Computed values

Q: What does HSE06+D3(BJ) give for WCl3Br (C2/m)?
A: The calculated energy separation between the highest filled and lowest empty states is 1.081 eV.